First-principles data

Calculations on C4 Cr1 Mo2 W1 (Pmm2, no. 25) (Pmm2 order with 67% unlike pairs) with SevenNet-l3i5 (machine-learned potential) yield an energy relative to the Pmm2 ordering with 44% unlike pairs of -10.20 meV per atom.